First-principles data

r2SCAN+rVV10 run on chalcopyrite lithium indium telluride finished: bulk modulus = 28 GPa
DFT (r2SCAN) run on Nb3Fe3B (space group Fd-3m, #227) finished: bulk modulus = 178 GPa
r2SCAN+U run on Ti5O8 (space group P1, #1) finished: bulk modulus = 127 GPa
r2SCAN+U run on manganese orthosilicate (space group I-42d, #122) finished: bulk modulus = 108 GPa; vs experiment: Mn2SiO4 (Pnma): bulk modulus 128 GPa (300 K, isothermal, isotropic average)
DFT (r2SCAN) run on Mn4ZnGa (space group P3m1, #156) finished: bulk modulus = 92 GPa
r2SCAN+U run on Cr2GeO6 (space group P4_2/mnm, #136) finished: bulk modulus = 250 GPa
r2SCAN+U run on CuNiO2 (space group C2/m, #12) finished: bulk modulus = 178 GPa
DFT (r2SCAN) run on triclinic Mn4Al11 finished: bulk modulus = 93 GPa